Calculated properties

Within a mean-field microkinetic model on r2SCAN+rVV10//rev-vdW-DF2 (worse than guessing on published processes), thermal-mode ALD Mo on Mo(110) (precursor: MoF$_{6}$, co-reactant: SiH$_{4}$) (doses: 10 Pa for 2 s then 100 Pa for 10 s, with 5 s purges) (remark: this model missed its lab check; some by-products' volatility is assumed; self-limited growth) is found to have a net Mo growth per cycle at 200 °C of 3.2 atoms/nm², a net Mo growth per cycle at 300 °C of 9.4 atoms/nm² and a net Mo growth per cycle at 400 °C of 12 atoms/nm².

Within a mean-field microkinetic model on optB88-vdW//rev-vdW-DF2 (worse than guessing on published processes), the thermal ALD cycle MoBr$_{4}$ → purge → Si$_{2}$Cl$_{6}$ → purge → H$_{2}$ → purge for Mo$_{3}$Si on the Si-terminated (110) surface of Mo$_{3}$Si (doses: 10 Pa for 2 s then 100 Pa for 10 s then 100 Pa for 10 s, with 5 s purges) (remark: this model missed its lab check; growth from the precursor alone may be false; self-limited growth; the amount may depend on the film's assumed reach) is found to have a net Mo growth per cycle at 300 °C of 3.6 atoms/nm² and a net Si growth per cycle at 300 °C of 0.81 atoms/nm².